Simulation summary

| Crystal | Space group | Case | Method | Remark | Result | experiment |
|---|---|---|---|---|---|---|
| monoclinic ZrIr₅ | P2/m, No. 10 | - | PBEsol | - | atomic volume 14.9 Å³/atom | - |
| orthorhombic barium silicide | Pnma, No. 62 | Ag_Si (site 2 of 3), 1 in 16 | r2SCAN | - | unit-cell parameter a 8.920 angstrom; cell parameter along the b axis 6.794 angstrom; c 11.68 angstrom; mean dopant-site bond length (CN = 3) 2.668 angstrom; atomic volume change ΔΩ/Ω_0 -0.300 % | - |
| orthorhombic diyttrium tritelluride (Y₂Te₃) | Fddd, No. 70 | (001) face, 19.3 Å film | PBEsol | - | electron affinity 4.25 eV | - |
| Pb5S4Se | I4/m | - | r2SCAN | - | average electron effective mass 0.17 m0 | - |
| tetragonal Al₂NP | P-4m2, No. 115 | O_N, 1 in 8 | PBEsol | - | N(E) within ~0.4 eV of E_F 0.063 states/eV per atom | - |
| Co6AgCu | C2/m | Fe substituting for Co (next to 2 Ag, 8 Co and 2 Cu), 1 in 24 | r2SCAN | doubtful: it includes the strain energy of another functional's geometry | ΔE_sub -0.16 eV | - |
| CrZn4 | I4/m | (110) surface, 4.2 Å film | PBEsol | - | N(E) within ~0.2 eV of E_F 0.403 states/eV per atom; spin polarization near the Fermi level -8.72 %; maximum local spin moment 2.972 Bohr magnetons | - |
| Ti4Ru8Sn3Ge | Pm-3m | - | PBEsol | - | energy of mixing ΔE_mix (reference states: TiRu₂Ge and TiRu₂Sn, both in space group Fm-3m) 9.590 meV per atom | - |
| hexagonal Pb₅GeSe₆ | P-62m, No. 189 | - | PBEsol | - | theoretical band-gap energy 0.00 eV | - |
| tetragonal copper monoxide (CuO) | P4₂/mmc, No. 131 | As_Cu, 1 in 16 | LDA+U+SOC | - | N(E) within ~0.4 eV of E_F 0.537 states/eV per atom | - |
| tetragonal Cs₂RuCl₄Br₂ | I4/mmm, No. 139 | - | r2SCAN | doubtful: the run may have ended in a false, metastable or unconverged electronic or spin state | N(E) within ~0.4 eV of E_F 0.354 states/eV per atom; spin polarization near the Fermi level -99.56 %; elastic stiffness coefficient c11 25.13 GPa; elastic stiffness coefficient c12 4.84 GPa; elastic stiffness coefficient c13 8.83 GPa; elastic stiffness coefficient c33 16.31 GPa | - |
| orthorhombic TaW₆Mo | Cmmm, No. 65 | V_Ta[0], 32-atom cell | PBEsol | - | N(E) within ~0.4 eV of E_F 0.492 states/eV per atom | - |
| trigonal Li₂PdBr₆ | P-31m, No. 162 | - | vdW-DF2 | - | atomic volume 28.1 Å³/atom | - |
| Ca₂ScO₃ | - | (001)-oriented film, about 10 Å thick ({110} on the underlying cubic axes) | PBEsol | - | theoretical band-gap energy 0.00 eV | - |
| cubic radium oxide (RaO) | Fm-3m, No. 225 | (110) face, 10.0 Å film | PET-MAD-S 1.6 (machine-learned potential) | - | surface energy 0.71 J m⁻² | - |
| Sr2Sb2Te | - | (101) film, about 12 Å thick (on the ordered crystal's own axes) | PBEsol | - | unit-cell parameter a 4.282 angstrom; cell parameter along the b axis 18.19 angstrom; average nearest-neighbor distance ⟨d_NN⟩ 3.130 angstrom; thickness between the outermost atoms 10.90 angstrom | - |
| tetragonal Cu₂PS₄ | I-42m, No. 121 | - | MACE-MPA-0 (machine-learned potential) | - | formation energy per atom -0.26 eV atom⁻¹ | - |
| rhombohedral BaSrIrGa(11-20) slab | R3m, No. 160 | 4.3 Å film | PBEsol | - | vacuum work function 2.54 eV | - |
| YNi4GaAl2 | R-3m | neutral Al-on-Y antisite, 32-atom cell | r2SCAN | - | average displacement of first-nearest-neighbor atoms away from the defect site -0.028 angstrom; largest displacement magnitude among host-lattice atoms 0.104 angstrom | - |
| triclinic Sn₃TeSeS₂ | P-1, No. 2 | - | PBEsol | - | atomic volume 27.2 Å³/atom | - |
| trigonal Sn₂As₂Te₅ | P-3m1, No. 164 | S_Te (next to 3 As), 1 in 20 | HISS | - | theoretical maximum gap around the Fermi energy 0.488 eV; theoretical occupied-unoccupied gap 0.488 eV | - |
| n = 2 Ruddlesden–Popper Sr₃Ti₂O₇ | - | Se_O (site 1 of 3), 1 in 28 | HSE06 | - | theoretical maximum gap around the Fermi energy 2.676 eV; theoretical occupied-unoccupied gap 2.676 eV | undoped Sr3Ti2O7 (layered perovskite, I4/mmm): band gap = 3.2 eV |
| orthorhombic La₂RuN₃ | Immm, No. 71 | V_N[0] (next to 2 Ru), 30-atom cell | HSE06 | - | N(E) within ~0.4 eV of E_F 0.368 states/eV per atom | - |
| tetragonal Ta₄MoC₄(100) slab | I4/m, No. 87 | 13.8 Å film | BEEF-vdW | - | N(E) within ~0.2 eV of E_F 0.380 states/eV per atom | - |
| rhombohedral Mg₃Zr₂ | R-3m, No. 166 | Cd_Mg (next to 9 Mg and 3 Zr), 8.33% Cd | r2SCAN | - | unit-cell parameter a 3.223 angstrom; c 38.66 angstrom; mean dopant-site bond length (CN = 12) 3.202 angstrom; atomic volume change ΔΩ/Ω_0 -0.650 % | - |
| Mn₂CoO₆ | - | Tc_Mn in a sheet, 1 in 8 | PBEsol | - | total spin magnetic moment of the cell 20 Bohr magnetons; maximum local spin moment 2.489 Bohr magnetons | - |
| orthorhombic Cu₃GeO₄ | Pmn2₁, No. 31 | - | r2SCAN | - | atomic volume 11.5 Å³/atom | - |
| monoclinic CaOF | C2/m, No. 12 | Cl_O, 1 in 8 | r2SCAN | - | ΔE_sub 1.68 eV | - |
| trigonal CsNaPH(11-20) slab | P3m1, No. 156 | 5.1 Å film | r2SCAN+D3(BJ) | - | surface energy 0.37 J m⁻² | - |
| Sn4SiGe3 | Pmm2 | neutral Sn vacancy (site 4 of 4), 32-atom cell, from the pure elements | HSE06 | doubtful: it includes the strain energy of another functional's geometry | ΔE_f 1.07 eV | - |
| Sn2S3 | P21/m | sheet, 1 layer | BEEF-vdW | - | E_vac − E_VBM 6.00 eV | Sn2S3 (Pnma): ionisation energy = 4.66 eV (single crystal, 300 K, XPS) |
| ScCuSnS3 | Cmc21 | neutral Sn vacancy, 36-atom cell, from the pure elements | HSE06 | doubtful: it includes the strain energy of another functional's geometry | ΔE_f 1.80 eV | - |